First-principles data

O12 P4 Th1 (space group P-1) | r²SCAN | elastic stiffness constant C45: -1.9 GPa | elastic stiffness constant C46: 0.2 GPa | elastic stiffness constant C56: 7.1 GPa
Sb1 Te3 (space group Pmmm) | r2SCAN+rVV10 (remark: elastically unstable) | elastic stiffness constant C44: -4.6 GPa | elastic stiffness constant C55: 7.0 GPa | elastic stiffness constant C66: 5.4 GPa